Calculated properties

Hf2GeSiO8 [I-4] by HSE06 -> calculated band gap 6.44 eV
ZnNbVO6 [Cm], -1% strain applied along the [100] axis by r2SCAN -> mean atomic volume 11.6 Å^3/atom